First-principles data

r2SCAN+rVV10 gives the ligand transfer F* + BFCl2 → Cl* + BF2Cl, which hands Cl to a top Li atom (originally bonded to 5 F) on LiF (100) surface (1.18 nm² cell) a new Cl–Li bond length in the product of 2.37 angstrom.